ZrVSe$_2$Te$_2$ (P2/m), with the lattice vectors of ZrHfSe$_2$Te$_2$ | revTPSS | total magnetic moment per atom: 0.2 μB per atom
Fe3Al (Fm-3m) | HSE06 | total magnetic moment per atom: 2.1 μB per atom [measured: saturation moment per atom 1.3 μB]
MoVTe$_4$ (P$\bar{6}$m2), -1.5% strain applied along the [1$\bar{1}$00] axis | rVV10 | total magnetic moment per atom: 0.2 μB per atom
FeGa (Pm$\bar{3}$m), with the lattice vectors of FeAl | LDA | total magnetic moment per atom: 0.3 μB per atom